Simulation summary

Q: What does HSE06 on r²SCAN geometries give for an O vacancy holding one H (charge 0; as H on metal; the missing O was bonded to 1 In and 2 Zn; nearest metals Zn at 1.8 Å, Zn at 1.8 Å, In at 2.6 Å, Ga at 3.3 Å and Ga at 3.7 Å) in amorphous InGaZnO_x (In/Ga/Zn molar ratio 1/2/1) (remark: not checked against measurements; a learned potential made the glass; this form is never the stable one in HSE06)?
A: The standard deviation σ of the entire In, Ga and H hyperfine pattern in ESR is 861.8 mT, the standard deviation of the complete electron paramagnetic resonance line shape from hyperfine coupling to all indium, gallium and hydrogen nuclei but the single largest contributor is 7.3 mT and the spin PR (fraction of the ~170-atom supercell) is 0.023.

Task: estimate the r²SCAN-D4//PBE0-D3(BJ) result for the gas-phase reaction PtI4 → PtI3 + I (remark: not checked against measurements; the program warned about an electronic state; a species has a lower, rearranged form).
Answer: bond dissociation enthalpy (BDE) at 298 K 145.3 kJ/mol